DFT results

Calculations on a freestanding 2.04-nm-diameter nanowire oriented along the [010] direction of nickel monosilicide (NiSi) [Pnma] (92 atoms per unit cell, composition Ni₄₆Si₄₆, T = 300 K, transport along the wire axis) with PBEsol on rescaled r2SCAN geometries (remark: not checked against measurements) yield a ballistic conductance (Fermi level shifted by -0.2 eV) of 19.5 G₀, a ballistic conductance (Fermi level shifted by -0.1 eV) of 19.2 G₀, a ballistic conductance (Fermi level shifted by +0.1 eV) of 18.0 G₀ and a ballistic conductance (Fermi level shifted by +0.2 eV) of 18.1 G₀. With DD-PBE0 on HSE06 geometries, we obtain for a pair made of Hf-site Ti and O-site F (TiHf–FO) in o-hafnium oxide [Pca2₁] (charge 0, spin 1/2, on the O site with 3 Hf at a mean 2.10 Å, about C1 symmetry, nucleus: Ti with 6 O at 2.04 to 2.39 Å and 1 F at 2.15 Å, part of the defect and with the most spin) (remark: not checked against measurements; the electron may be partly the host's own) a quadrupole coupling eQVzz/h of ⁴⁷Ti of 51.4 MHz.